Task: estimate the PBEsol on HSE06 geometries result for the Ta(i) defect in GaAs (charge +2, spin 3/2, about Td symmetry, nucleus: As with 4 Ga at 2.48 to 2.54 Å and 1 Ta at 2.84 Å, 2.84 Å from the atom with the most spin, mean of 6 alike) (remark: the isotropic part lacks core polarization; in a test radical the isotropic part was over 25% off the all-electron value).
Answer: isotropic ⁷⁵As hyperfine coupling a -2.19 MHz and axial ⁷⁵As hyperfine coupling b (A∥ = a + 2b) 11.7 MHz

Q: What does r2SCAN+rVV10 give for the reaction Ga-O-H* + LaCp3 → Ga-O-La(C5H5)2* + CpH (next cycle's ligand exchange; following O-H* + GaMe3 → O-GaMe2* + CH4 and then O-GaMe2* + H2O → O-GaMe(OH)* + CH4 and then O-GaMe(OH)* + H2O → O-Ga(OH)2* + CH4; the grafted Ga is bonded to one O and one OH of the surface) on (101) face of α-cristobalite (SiO2) bearing 4.9 single silanols (≡Si–OH) per square nanometre (1.63 nm² cell) (remark: the reference surface relaxed to a lower form; the starting fragment isn't quite the equation's)?
A: The H-C distance at the transition state (a bond that the reaction forms) is 1.38 Å, the La-O distance at the transition state (a bond that the reaction forms) is 2.54 Å, the O-H distance at the transition state (a bond that the reaction breaks) is 1.27 Å, the La-C distance at the transition state (a bond that the reaction breaks, shortest of 5) is 2.94 Å, the La-C distance at the transition state (a bond that the reaction breaks, longest of 5) is 3.18 Å and the lower bound on the transition state's imaginary frequency is 1038 cm-1.